Crystal & Space group & Functional & Result \\
\hline
orthorhombic VTiO4 & Pmn21 & r2SCAN+U & cell volume per atom 11 Å^3/atom \\
monoclinic BiAgSrSe3 & P21/m & HSE06 & electronic contribution to the dielectric constant 8.61; refraction index 2.93; linear birefringence 0.383; sub-bandgap reflectance 0.242; electronic contribution to the polarizability 27.7 Å³ per formula unit \\